Computed values

V_Si near the interface of SiO2 on strain-relaxed Si0.25Ge0.75(001), Si0.25Ge0.75 side of interface 1, d = 2.4 Å, NN = 2 Ge + 2 Si
functional: HISS
remark: one site in one model; one charge is only metastable; the defect moves or rebonds away from this site; its rebonding leaves an atom further out short of a bond; not converged with the cell's size; the same calculation in HSE06 missed its lab check
E(-3/-4) − E_V, with E_V of Si0.25Ge0.75: 1.23 eV